Relaxed structures from a DFT study of Pt on Mg's site in MgZn3Se4 (P-43m)

They can include metastable forms and reference structures, such as a clean host or a free molecule. Learned potentials proposed many of the starting structures, and made any amorphous part.

A periodic cell (Mg11PtSe48Zn36, charge +2, atomic moments summing to 1.5 μB), relaxed in r2SCAN:
96
Lattice="5.7376 11.4751 5.7376 5.7376 5.7376 -11.4751 -5.7376 11.4751 -5.7376" pbc="T T T"
Se 1.426 18.563 -15.759
Zn 2.877 11.489 -14.332
Zn 0.045 14.374 -14.336
Zn 2.926 17.146 -14.283
Se 1.471 15.748 -12.915
Se 4.265 18.688 -12.945
Mg 0.008 11.492 -11.501
Mg 5.738 11.502 -11.47
Mg 5.741 17.215 -11.469
Zn 2.86 20.072 -11.464
Mg 5.739 22.952 -11.471
Zn 2.862 8.613 -11.426
Zn 2.881 14.337 -11.446
Mg 0.003 17.221 -11.444
Se 4.283 10.006 -10.014
Se 1.464 12.939 -10.004
Se -1.466 15.749 -9.986
Se 4.267 15.758 -10
Se 1.465 18.69 -9.993
Se 4.269 21.485 -10.011
Zn -2.808 11.576 -8.676
Zn 5.681 8.603 -8.589
Zn -0.016 8.657 -8.581
Zn 2.87 11.48 -8.606
Zn 8.592 11.491 -8.611
Zn 5.717 14.343 -8.614
Zn 0.036 14.372 -8.6
Zn 2.862 17.22 -8.602
Zn 5.724 20.083 -8.603
Zn 2.869 22.959 -8.624
Zn 2.798 5.847 -8.546
Se 4.265 7.218 -7.168
Se 1.484 10.015 -7.201
Se 7.209 9.976 -7.235
Se 4.275 12.941 -7.206
Se -1.444 12.95 -7.2
Se 1.471 15.762 -7.185
Se 7.184 15.769 -7.206
Se 10.044 18.58 -7.159
Se 4.256 18.698 -7.202
Se 1.47 21.501 -7.223
Se 7.232 21.461 -7.203
Se 4.271 24.462 -7.241
Zn 2.892 2.92 -5.751
Mg 5.763 11.483 -5.75
Zn -2.861 14.336 -5.78
Zn 8.595 14.375 -5.797
Zn 2.851 20.096 -5.756
Mg -0.022 5.753 -5.726
Zn -2.856 8.632 -5.7
Zn 2.869 8.641 -5.696
Pt -5.727 11.456 -5.728
Mg 0.028 11.482 -5.729
Zn 2.872 14.343 -5.743
Mg -0.02 17.209 -5.714
Mg 5.707 17.231 -5.732
Se 1.47 7.202 -4.267
Se -1.446 10.01 -4.265
Se 4.291 10.03 -4.263
Se 1.48 12.953 -4.269
Se 7.239 12.995 -4.284
Se -1.507 15.71 -4.256
Se 4.253 15.763 -4.267
Se 10.024 15.884 -4.275
Se 7.17 18.713 -4.264
Se 4.259 21.501 -4.279
Se 1.452 18.717 -4.247
Zn 0.052 2.876 -2.874
Zn 2.867 5.741 -2.865
Zn 0.025 8.603 -2.856
Zn 5.729 8.606 -2.864
Zn 2.872 11.483 -2.872
Zn 0.011 14.334 -2.873
Zn 5.718 14.363 -2.884
Zn 2.852 17.221 -2.867
Zn -0.048 20.105 -2.893
Se -1.467 7.222 -1.466
Se 4.267 7.201 -1.461
Se 1.474 10.021 -1.468
Se 4.274 12.962 -1.481
Se 1.463 15.749 -1.466
Se 7.2 15.764 -1.477
Se -1.46 18.702 -1.466
Se 4.24 18.715 -1.464
Se 1.46 21.599 -1.459
Se 1.458 4.265 -1.447
Zn 2.86 8.605 -0.02
Mg 5.741 11.492 -0.031
Zn 2.87 14.346 -0.012
Se 4.27 10.027 1.445
Se 7.209 12.971 1.437
Se 1.471 7.228 1.472
Se 1.477 12.96 1.477
Se 4.271 15.721 1.499
Se 1.468 18.702 1.466
Zn 2.82 11.422 2.816

A periodic cell (Mg11PtSe48Zn36, atomic moments summing to 1.5 μB), relaxed in r2SCAN:
96
Lattice="5.7376 11.4751 5.7376 5.7376 5.7376 -11.4751 -5.7376 11.4751 -5.7376" pbc="T T T"
Zn -0.013 14.424 -14.35
Se 1.469 15.779 -12.936
Zn 2.906 8.577 -11.472
Mg 0.032 11.501 -11.51
Zn 2.876 14.376 -11.471
Mg 0 17.248 -11.47
Zn 2.871 20.111 -11.477
Se 4.268 10.021 -10.011
Se 1.474 12.971 -10.013
Se -1.464 15.774 -10.005
Se 4.27 15.778 -10.004
Se 1.469 18.717 -10.004
Se 4.274 21.515 -10.009
Zn -2.79 11.556 -8.683
Zn 5.73 8.582 -8.647
Zn -0.006 8.653 -8.602
Zn 2.869 11.491 -8.612
Zn 0.022 14.388 -8.609
Zn 5.734 14.367 -8.609
Zn 2.872 17.247 -8.605
Zn 8.633 17.229 -8.574
Zn 5.746 20.113 -8.606
Zn 2.873 22.986 -8.608
Zn 2.792 5.821 -8.529
Se 4.26 7.249 -7.183
Se 1.47 10.037 -7.2
Se 7.205 10.006 -7.24
Se -1.445 12.986 -7.215
Se 4.269 12.965 -7.209
Se 1.476 15.784 -7.202
Se 7.196 15.774 -7.205
Se 4.271 18.718 -7.21
Se 1.468 21.516 -7.214
Se 7.247 21.481 -7.21
Se 4.274 24.462 -7.215
Se 10.096 18.596 -7.112
Mg 5.75 11.489 -5.754
Zn 2.872 2.914 -5.742
Mg -0.032 5.76 -5.704
Zn -2.869 8.677 -5.747
Zn 2.865 8.651 -5.715
Mg 0.006 11.511 -5.737
Zn -2.909 14.32 -5.744
Zn 2.873 14.375 -5.741
Zn 8.608 14.413 -5.724
Mg -0.017 17.226 -5.724
Mg 5.729 17.244 -5.738
Zn 2.861 20.113 -5.748
Se -4.36 12.866 -4.36
Se 1.463 7.233 -4.262
Se -1.459 10.04 -4.267
Se 4.274 10.046 -4.261
Se 1.472 12.98 -4.267
Se 7.207 12.977 -4.275
Se -1.503 15.743 -4.268
Se 4.262 15.779 -4.269
Se 1.464 18.714 -4.268
Se 7.184 18.72 -4.264
Se 4.3 21.508 -4.313
Se 9.916 15.853 -4.186
Zn -2.878 5.781 -2.877
Zn 2.862 5.751 -2.867
Zn 0.007 8.64 -2.858
Zn 5.732 8.635 -2.864
Zn -2.897 11.496 -2.898
Zn 2.872 11.511 -2.863
Zn -0.001 14.374 -2.865
Zn 5.727 14.375 -2.875
Zn 2.867 17.249 -2.863
Zn 0.015 20.148 -2.865
Zn 0.001 2.837 -2.827
Se 1.56 21.58 -1.558
Se 1.463 4.282 -1.468
Se -1.468 7.237 -1.468
Se 4.265 7.227 -1.466
Se 1.475 10.041 -1.465
Se -1.486 12.966 -1.486
Se 4.266 12.981 -1.465
Se 1.466 15.778 -1.461
Se -1.46 18.746 -1.459
Se 4.265 18.72 -1.463
Se 7.164 15.769 -1.439
Mg -0.002 5.756 -0.001
Zn 2.87 8.633 0.001
Mg 0.001 11.511 0.001
Mg 5.738 11.506 -0.007
Zn 2.869 14.375 0.01
Mg 0.001 17.262 0.002
Pt 0.006 22.701 -0.002
Se 1.467 7.233 1.466
Se 4.272 10.04 1.465
Se 1.488 12.963 1.489
Se 7.211 12.981 1.45
Se 4.265 15.742 1.511
Se 1.46 18.75 1.462
Zn 2.877 5.78 2.878

A periodic cell (Mg11PtSe48Zn36, charge -2), relaxed in r2SCAN:
96
Lattice="5.7376 11.4751 5.7376 5.7376 5.7376 -11.4751 -5.7376 11.4751 -5.7376" pbc="T T T"
Se 1.641 18.706 -15.42
Zn 2.938 17.105 -14.226
Se 4.261 12.917 -12.932
Se 1.458 15.676 -12.894
Se 4.321 18.687 -12.881
Se 4.268 24.448 -12.942
Mg 5.738 11.436 -11.463
Mg 0 17.217 -11.5
Zn 2.855 20.089 -11.489
Zn 2.855 14.291 -11.446
Mg 5.75 17.195 -11.442
Se 4.266 9.976 -9.991
Se 1.444 12.913 -9.977
Se 7.201 12.923 -10.003
Se -1.466 15.734 -10.037
Se 4.261 15.715 -9.993
Se 1.456 18.677 -10.006
Se 4.266 21.491 -10.015
Zn 5.689 25.916 -8.706
Zn 5.728 8.559 -8.578
Zn 2.871 11.444 -8.605
Zn -0.049 14.328 -8.592
Zn 5.743 14.317 -8.591
Zn 2.847 17.188 -8.607
Zn 5.74 20.092 -8.624
Zn 2.863 22.966 -8.621
Zn 8.576 22.966 -8.633
Se -1.542 12.899 -7.266
Se 4.274 24.448 -7.251
Se 4.219 7.203 -7.178
Se 1.424 10.025 -7.201
Se 7.192 10.048 -7.166
Se 4.252 12.934 -7.194
Se 1.434 15.735 -7.202
Se 7.211 15.728 -7.21
Se 4.275 18.661 -7.239
Se 1.464 21.482 -7.226
Se 7.215 21.479 -7.218
Zn -3.677 13.688 -6.289
Mg 5.752 17.209 -5.753
Zn 8.678 20.02 -5.785
Zn 2.871 20.056 -5.771
Mg 5.736 22.966 -5.783
Zn 2.834 8.624 -5.745
Mg -0.079 11.498 -5.727
Mg 5.753 11.514 -5.705
Zn 2.838 14.336 -5.736
Zn 8.726 14.454 -5.691
Mg -0.056 17.168 -5.673
Se 10.154 15.937 -4.399
Se 1.461 7.206 -4.281
Se -1.48 9.955 -4.273
Se 4.254 10.021 -4.271
Se 1.424 12.954 -4.267
Se 7.244 12.996 -4.28
Se -1.561 15.699 -4.319
Se 4.265 15.739 -4.29
Se 1.467 18.678 -4.304
Se 7.225 18.677 -4.295
Se 4.286 21.454 -4.34
Zn 2.886 5.733 -2.907
Zn -0.014 8.583 -2.87
Zn 5.717 8.602 -2.869
Zn 2.834 11.485 -2.88
Zn 5.744 14.35 -2.882
Zn -0.087 14.427 -2.908
Zn -2.806 17.173 -2.877
Zn 2.86 17.224 -2.896
Zn 8.678 17.177 -2.95
Zn 5.749 20.071 -2.91
Zn 2.834 22.824 -2.891
Zn 0.066 20.112 -2.819
Se 1.391 4.316 -1.595
Se 4.269 7.186 -1.475
Se 1.456 9.994 -1.471
Se 4.255 12.947 -1.49
Se 1.449 15.767 -1.498
Se 7.221 15.756 -1.503
Se 4.268 18.692 -1.513
Se 1.39 21.566 -1.418
Mg 5.745 17.235 -0.054
Zn 2.792 20.121 -0.094
Pt 0.183 0.722 0.037
Zn 2.861 8.583 -0.004
Mg 5.72 11.47 -0.009
Zn 8.591 14.332 -0.027
Zn 2.833 14.36 -0.042
Mg -0.008 17.238 -0.015
Se 4.274 9.971 1.45
Se 7.206 12.932 1.436
Se 4.219 15.797 1.378
Se 1.454 18.707 1.449
Se 1.475 12.95 1.459
Zn 5.657 14.363 2.765
Zn 2.882 11.447 2.854
Se 4.265 12.944 4.165

A periodic cell (Mg11PtSe48Zn36, charge -1, atomic moments summing to 0.8 μB), relaxed in r2SCAN:
96
Lattice="5.7376 11.4751 5.7376 5.7376 5.7376 -11.4751 -5.7376 11.4751 -5.7376" pbc="T T T"
Se 1.488 18.57 -15.704
Zn 2.901 22.969 -14.309
Se 4.271 12.916 -12.938
Se 1.481 15.729 -12.931
Se 4.296 18.69 -12.914
Mg 5.742 11.433 -11.467
Zn 2.864 14.319 -11.472
Mg 0.004 17.201 -11.478
Mg 5.739 17.194 -11.472
Zn 2.871 20.089 -11.475
Se 4.285 9.949 -10.009
Se 1.477 12.913 -9.999
Se -1.461 15.726 -10.006
Se 4.268 15.725 -10.004
Se 1.47 18.68 -10.008
Se 4.263 21.502 -10.01
Zn 5.699 25.896 -8.655
Zn 2.847 5.738 -8.586
Zn 5.785 8.531 -8.624
Zn 2.886 11.422 -8.614
Zn 0.004 14.323 -8.602
Zn 5.734 14.322 -8.598
Zn 2.87 17.202 -8.614
Zn 5.729 20.092 -8.619
Zn 2.857 22.962 -8.607
Zn 8.579 22.959 -8.628
Se 4.267 7.2 -7.188
Se 1.464 9.989 -7.195
Se 7.219 10.006 -7.208
Se -1.46 12.932 -7.206
Se 4.265 12.916 -7.204
Se 1.469 15.74 -7.206
Se 7.194 15.737 -7.22
Se 9.974 18.584 -7.223
Se 4.27 18.676 -7.218
Se 1.462 21.477 -7.209
Se 7.213 21.472 -7.221
Se 4.269 24.434 -7.224
Zn 8.638 20.012 -5.773
Mg 5.747 22.949 -5.77
Zn 2.868 8.59 -5.726
Mg -0.007 11.463 -5.73
Mg 5.758 11.471 -5.732
Zn -2.904 14.256 -5.69
Zn 2.868 14.331 -5.742
Zn 8.657 14.436 -5.699
Mg -0.001 17.199 -5.718
Mg 5.743 17.209 -5.742
Zn 2.867 20.07 -5.742
Se 1.472 7.176 -4.257
Se -1.458 9.989 -4.256
Se 4.268 10.006 -4.264
Se 1.464 12.942 -4.264
Se 7.218 12.967 -4.276
Se -1.483 15.736 -4.258
Se 4.264 15.738 -4.274
Se 10.012 15.873 -4.265
Se 1.461 18.692 -4.268
Se 7.195 18.679 -4.267
Se 4.291 21.471 -4.304
Zn -0.001 8.581 -2.87
Zn 5.729 8.593 -2.865
Zn 2.859 11.465 -2.863
Zn 5.733 14.334 -2.868
Zn -0.005 14.351 -2.865
Zn 2.865 17.222 -2.88
Zn 5.729 20.073 -2.876
Zn 2.886 22.936 -2.891
Zn 2.858 5.685 -2.849
Zn -2.834 11.465 -2.833
Zn 0.043 20.162 -2.828
Se 1.461 4.21 -1.452
Se 4.268 7.178 -1.469
Se 1.469 9.986 -1.468
Se 4.256 12.94 -1.466
Se 1.463 15.762 -1.475
Se -1.45 18.732 -1.452
Se 4.26 18.684 -1.469
Se 1.493 21.568 -1.48
Se 7.179 15.734 -1.449
Pt 0.018 0.043 -0.017
Zn 2.875 8.585 0
Mg 5.732 11.472 0.008
Zn 8.597 14.333 -0.004
Zn 2.854 14.355 -0.007
Mg 0 17.243 0
Mg 5.71 17.203 0.013
Zn 2.833 20.142 -0.041
Se 1.44 12.955 1.442
Se 1.47 7.187 1.472
Se 4.257 9.998 1.458
Se 7.207 12.938 1.464
Se 4.253 15.732 1.481
Se 1.458 18.723 1.456
Zn 2.842 11.476 2.841
Zn 5.696 14.268 2.908

A periodic cell (Mg11PtSe48Zn36, charge +1, atomic moments summing to 2.3 μB), relaxed in r2SCAN:
96
Lattice="5.7376 11.4751 5.7376 5.7376 5.7376 -11.4751 -5.7376 11.4751 -5.7376" pbc="T T T"
Pt 0.009 17.207 -17.202
Zn 0.04 14.354 -14.331
Se 1.47 15.759 -12.934
Mg 0 11.479 -11.474
Zn -2.856 14.355 -11.478
Zn 2.873 14.351 -11.47
Mg -0.004 17.212 -11.457
Zn 2.856 20.071 -11.476
Zn 2.871 8.623 -11.429
Se 4.275 10.028 -10.005
Se 1.468 12.953 -10.009
Se -1.473 15.744 -9.994
Se 4.264 15.758 -10.008
Se 1.462 18.683 -10.005
Se 4.267 21.471 -10.015
Zn 2.866 5.786 -8.589
Zn -0.003 8.617 -8.595
Zn 5.695 8.621 -8.602
Zn -2.851 11.526 -8.607
Zn 2.864 11.491 -8.604
Zn 5.723 14.349 -8.619
Zn 0.011 14.354 -8.604
Zn 2.858 17.212 -8.609
Zn 5.727 20.075 -8.606
Zn 2.869 22.944 -8.619
Se 4.278 7.213 -7.195
Se 1.482 10.006 -7.211
Se 7.203 9.991 -7.223
Se 4.275 12.949 -7.209
Se -1.456 12.952 -7.196
Se 1.468 15.751 -7.196
Se 7.196 15.752 -7.208
Se 4.258 18.683 -7.204
Se 1.469 21.486 -7.217
Se 7.219 21.463 -7.199
Se 4.274 24.434 -7.226
Zn 8.599 14.349 -5.779
Zn -2.865 14.359 -5.779
Mg 0.001 5.742 -5.737
Zn -2.856 8.619 -5.696
Zn 2.871 8.615 -5.728
Mg 0.019 11.474 -5.742
Mg 5.745 11.478 -5.746
Zn 2.868 14.34 -5.743
Mg -0.008 17.216 -5.729
Mg 5.724 17.219 -5.734
Zn 2.858 20.082 -5.745
Se 1.468 7.215 -4.27
Se -1.457 10.022 -4.266
Se 4.279 10.012 -4.271
Se -4.304 12.917 -4.304
Se 1.471 12.944 -4.275
Se 7.224 12.962 -4.282
Se -1.485 15.729 -4.272
Se 4.259 15.749 -4.269
Se 10.036 15.787 -4.297
Se 1.457 18.699 -4.25
Se 7.202 18.69 -4.264
Se 4.249 21.488 -4.255
Zn 0.048 2.886 -2.866
Zn -2.857 5.733 -2.858
Zn 2.873 5.754 -2.873
Zn 0.008 8.613 -2.864
Zn 5.732 8.602 -2.87
Zn -2.857 11.446 -2.856
Zn 2.866 11.474 -2.88
Zn 0 14.332 -2.881
Zn 5.73 14.344 -2.88
Zn 2.857 17.207 -2.868
Zn -0.042 20.085 -2.877
Se 1.471 4.29 -1.463
Se -1.471 7.221 -1.471
Se 4.267 7.211 -1.462
Se 1.468 10.02 -1.472
Se -1.478 12.944 -1.478
Se 4.271 12.945 -1.479
Se 1.46 15.733 -1.471
Se 7.219 15.749 -1.488
Se -1.472 18.675 -1.471
Se 4.248 18.697 -1.462
Se 1.438 21.524 -1.44
Mg 0.001 5.765 0.001
Zn 2.857 8.611 -0.014
Mg 0.003 11.483 0.003
Mg 5.742 11.481 -0.013
Zn 2.87 14.338 -0.011
Mg 0.004 17.207 0.003
Se 1.471 7.221 1.471
Se 4.267 10.015 1.458
Se 1.484 12.946 1.484
Se 7.212 12.952 1.464
Se 4.278 15.725 1.481
Se 1.475 18.684 1.475
Zn 2.856 5.732 2.856
Zn 2.864 11.44 2.864
Se 4.317 12.907 4.316

A periodic cell (Mg11PtSe48Zn36, charge -2), relaxed in r2SCAN:
96
Lattice="5.7376 11.4751 5.7376 5.7376 5.7376 -11.4751 -5.7376 11.4751 -5.7376" pbc="T T T"
Se 1.488 15.722 -12.978
Zn 2.888 14.317 -11.523
Mg 0.03 17.201 -11.518
Zn 2.887 20.087 -11.506
Se 4.281 9.961 -10.025
Se 1.495 12.925 -10.028
Se -1.425 15.729 -10.032
Se 4.279 15.717 -10.032
Se 1.486 18.675 -10.03
Se 4.263 21.491 -10.025
Zn 5.81 8.547 -8.667
Zn 5.695 25.902 -8.729
Zn 2.891 11.426 -8.633
Zn 0.021 14.31 -8.62
Zn 5.738 14.305 -8.624
Zn 2.889 17.2 -8.633
Zn 8.532 17.165 -8.636
Zn 0.024 20.075 -8.617
Zn 5.755 20.087 -8.641
Zn 2.862 22.962 -8.621
Se 9.721 18.733 -7.301
Se 4.266 24.459 -7.261
Se 4.298 7.193 -7.238
Se 1.486 9.978 -7.212
Se 7.224 10.015 -7.222
Se -1.427 12.924 -7.209
Se 4.266 12.909 -7.22
Se 1.493 15.729 -7.227
Se 7.174 15.683 -7.215
Se 4.289 18.667 -7.237
Se 1.475 21.484 -7.208
Se 7.172 21.519 -7.246
Zn 2.896 8.568 -5.759
Mg 0.036 17.215 -5.756
Mg 5.751 17.196 -5.754
Zn 2.892 20.065 -5.757
Mg 5.729 22.99 -5.793
Mg 0.018 11.448 -5.735
Mg 5.77 11.477 -5.744
Zn -2.795 14.324 -5.652
Zn 2.886 14.325 -5.747
Zn 8.699 14.419 -5.706
Zn 8.537 20.081 -5.734
Zn 2.871 25.813 -5.749
Se 10.152 15.896 -4.443
Se 1.491 7.171 -4.29
Se -1.447 9.979 -4.271
Se 4.291 9.996 -4.284
Se -4.242 12.907 -4.317
Se 1.491 12.928 -4.267
Se 7.228 12.966 -4.292
Se 4.282 15.722 -4.277
Se 7.2 18.637 -4.252
Se 1.491 18.681 -4.29
Se 4.35 21.433 -4.322
Se -1.39 15.771 -4.235
Zn 8.7 17.144 -2.959
Zn 2.899 5.7 -2.896
Zn 0.021 8.571 -2.882
Zn -2.875 11.487 -2.912
Zn 2.903 11.468 -2.863
Zn 5.766 14.332 -2.854
Zn -2.831 17.229 -2.857
Zn 2.877 17.206 -2.882
Zn 5.753 20.024 -2.867
Zn 2.942 22.835 -2.874
Zn 0.044 14.344 -2.842
Zn 0.067 20.131 -2.829
Zn 0.586 2.104 -2.132
Se -1.453 7.162 -1.501
Se 4.291 7.194 -1.491
Se 1.492 9.986 -1.483
Se -1.452 12.941 -1.481
Se 4.283 12.942 -1.456
Se 1.499 15.745 -1.462
Se 7.238 15.749 -1.488
Se -1.442 18.703 -1.474
Se 4.283 18.651 -1.472
Se 1.487 21.518 -1.45
Se 1.578 4.248 -1.429
Pt 0.087 0.415 -0.405
Mg 0.008 5.675 -0.038
Zn 2.89 8.588 -0.002
Mg 0 11.458 -0.034
Mg 5.742 11.478 0.037
Mg 5.704 17.146 0.018
Mg 0.016 17.224 -0.01
Zn 2.849 20.089 -0.04
Zn 2.931 14.405 0.064
Se 1.472 7.17 1.441
Se 1.432 12.941 1.406
Se 4.268 9.985 1.472
Se 7.308 12.873 1.464
Se 4.357 15.67 1.528
Se 1.475 18.688 1.457
Zn 2.908 17.145 2.759

A periodic cell (Mg5PtSe24Zn18, charge -2), relaxed in r2SCAN with forces of up to 0.26 eV/Å left:
48
Lattice="-5.7376 -5.7376 5.7376 -5.7376 5.7376 5.7376 -5.7376 0 -11.4751" pbc="T T T"
Zn -8.425 -0.064 -8.686
Se -7.225 1.444 -7.213
Mg -11.437 -0.079 -5.772
Mg -5.745 0.017 -5.827
Zn -8.614 -2.836 -5.678
Zn -9.222 3.547 -5.332
Se -12.765 4.311 -4.444
Se -9.97 -4.289 -4.276
Se -7.166 -1.436 -4.255
Se -10.038 1.473 -4.266
Zn -11.592 -2.979 -2.975
Zn -8.627 -0.002 -2.884
Zn -2.763 -0.006 -2.864
Zn -5.706 2.811 -2.88
Zn -11.558 2.879 -2.925
Zn -14.978 0.442 -2.171
Se -10.013 -1.529 -1.532
Se -4.204 -1.534 -1.531
Se -7.2 1.427 -1.483
Se -10.001 4.255 -1.517
Se -12.925 1.524 -1.417
Pt -16.468 -0.23 -0.218
Mg -11.492 -0.069 -0.069
Mg -5.709 -0.103 -0.081
Zn -8.636 2.855 -0.066
Zn -8.615 -2.879 -0.026
Se -4.206 1.315 1.321
Se -9.975 -4.317 1.446
Se -7.232 -1.471 1.439
Se -10.026 1.424 1.409
Se -7.215 4.206 1.387
Se -12.895 -1.462 1.519
Zn -5.831 2.625 2.669
Zn -11.46 2.841 2.837
Zn -5.782 -2.884 2.866
Zn -8.662 -0.049 2.855
Zn -14.305 0.051 2.878
Se -4.163 3.86 3.833
Se -4.207 -1.484 4.197
Se -7.231 1.372 4.231
Se -7.025 -4.424 4.273
Se -9.965 -1.562 4.271
Se -12.872 1.454 4.31
Zn -8.399 -2.982 5.704
Mg -11.382 -0.061 5.765
Zn -8.494 2.873 5.76
Se -7.182 -1.479 7.143
Se -9.99 1.507 7.205

A periodic cell (Mg5PtSe24Zn18, charge -2), relaxed in r2SCAN with forces of up to 0.20 eV/Å left:
48
Lattice="-5.7376 -5.7376 5.7376 -5.7376 5.7376 5.7376 -5.7376 0 -11.4751" pbc="T T T"
Se -7.2 1.516 -7.21
Zn -8.703 -2.922 -5.776
Mg -5.778 -0.028 -5.802
Zn -8.694 2.904 -5.819
Se -10.095 -4.312 -4.34
Se -7.209 -1.515 -4.315
Se -10.002 1.408 -4.308
Se -12.927 -1.46 -4.242
Zn -11.42 -2.896 -2.908
Zn -8.59 -0.038 -2.923
Zn -2.873 -0.025 -2.941
Zn -11.473 2.776 -2.871
Se -9.977 -1.468 -1.473
Se -4.261 -1.491 -1.504
Se -12.97 1.402 -1.469
Se -7.198 1.446 -1.525
Se -10.018 4.235 -1.506
Zn -8.589 -2.9 -0.027
Mg -11.504 -0.043 -0.011
Mg -5.724 -0.006 -0.04
Zn -8.608 2.828 -0.043
Pt -0.839 0.411 0.431
Se -10.043 -4.294 1.397
Se -7.184 -1.49 1.406
Se -10.011 1.429 1.44
Se -7.225 4.223 1.415
Se -12.973 -1.496 1.46
Se -4.374 1.494 1.48
Zn -2.602 0.167 2.547
Zn -5.63 -2.85 2.834
Zn -14.413 0.032 2.78
Zn -11.474 2.851 2.84
Zn -11.438 -2.844 2.85
Zn -8.626 -0.09 2.85
Zn -5.722 2.933 2.942
Se -7.193 -4.256 4.034
Se -4.185 -1.417 4.179
Se -12.941 1.433 4.232
Se -7.216 1.408 4.215
Se -9.937 -1.567 4.281
Se -4.395 4.353 4.366
Mg -11.461 -0.09 5.661
Mg -5.729 -0.072 5.674
Zn -8.622 2.777 5.686
Zn -8.27 -3.252 5.945
Se -10.027 1.386 7.143
Se -7.244 4.039 7.212
Zn -8.698 -0.098 8.647

A periodic cell (Mg11PtSe48Zn36, charge -1, atomic moments summing to 0.8 μB), relaxed in r2SCAN:
96
Lattice="5.7376 11.4751 5.7376 5.7376 5.7376 -11.4751 -5.7376 11.4751 -5.7376" pbc="T T T"
Se 1.64 18.668 -15.452
Zn 2.981 17.11 -14.174
Se 4.271 12.91 -12.932
Se 1.466 15.683 -12.894
Se 4.337 18.697 -12.87
Se 4.263 24.443 -12.938
Mg 5.747 11.438 -11.456
Mg 0.012 17.212 -11.479
Zn 2.873 20.09 -11.463
Zn 2.869 14.293 -11.448
Mg 5.762 17.188 -11.436
Se 4.288 9.953 -9.994
Se 1.468 12.907 -9.979
Se -1.459 15.729 -10.028
Se 4.268 15.715 -9.991
Se 1.467 18.679 -9.998
Se 4.279 21.5 -10.004
Se 7.192 24.451 -10.013
Zn 5.684 25.905 -8.684
Zn 2.883 11.433 -8.597
Zn -0.012 14.342 -8.604
Zn 5.745 14.31 -8.593
Zn 2.857 17.19 -8.605
Zn 5.734 20.085 -8.613
Zn 2.869 22.969 -8.612
Zn 5.735 8.575 -8.539
Se -1.483 12.882 -7.276
Se 4.239 7.188 -7.177
Se 1.451 10.004 -7.197
Se 7.218 10.028 -7.178
Se 4.262 12.925 -7.192
Se 1.448 15.747 -7.191
Se 7.209 15.724 -7.207
Se 4.269 18.666 -7.221
Se 1.468 21.482 -7.225
Se 7.238 21.461 -7.217
Se 4.287 24.438 -7.235
Zn -3.511 13.734 -6.221
Zn 8.675 20.018 -5.781
Zn 2.864 20.067 -5.762
Mg 5.758 22.955 -5.776
Zn 2.852 8.604 -5.73
Mg -0.03 11.482 -5.722
Mg 5.758 11.491 -5.713
Zn 2.851 14.338 -5.734
Zn 8.692 14.422 -5.688
Mg -0.035 17.186 -5.657
Mg 5.753 17.209 -5.747
Se 10.125 15.891 -4.385
Se 1.469 7.188 -4.27
Se 4.264 10.009 -4.269
Se 1.444 12.954 -4.263
Se 7.229 12.977 -4.272
Se -1.548 15.684 -4.336
Se 4.26 15.758 -4.278
Se 1.454 18.728 -4.254
Se 7.231 18.676 -4.286
Se 4.293 21.458 -4.331
Se -1.459 9.981 -4.246
Zn 2.889 5.712 -2.889
Zn 0.003 8.57 -2.861
Zn 5.721 8.595 -2.863
Zn 2.849 11.478 -2.88
Zn -0.067 14.424 -2.914
Zn 5.74 14.353 -2.883
Zn -2.793 17.167 -2.901
Zn 2.855 17.236 -2.88
Zn 8.67 17.166 -2.93
Zn 5.752 20.074 -2.898
Zn 2.867 22.887 -2.94
Zn -0.009 20.144 -2.814
Se 1.399 4.274 -1.56
Se 4.273 7.176 -1.47
Se 1.465 9.992 -1.472
Se 4.259 12.95 -1.489
Se 1.454 15.764 -1.49
Se 7.21 15.764 -1.496
Se 4.234 18.741 -1.486
Se 1.399 21.637 -1.421
Pt 0.319 0.578 -0.088
Mg 5.731 17.255 -0.055
Zn 2.863 8.575 -0.012
Mg 5.729 11.476 -0.023
Zn 8.605 14.344 -0.04
Zn 2.842 14.357 -0.04
Mg 0.002 17.24 -0.012
Zn 2.797 20.16 -0.015
Se 4.266 9.989 1.435
Se 7.212 12.947 1.42
Se 4.231 15.794 1.384
Se 1.474 7.184 1.473
Se 1.476 12.955 1.467
Zn 2.858 11.43 2.838
Zn 5.677 14.369 2.752
Zn 2.851 17.227 2.841
Se 4.297 12.903 4.149
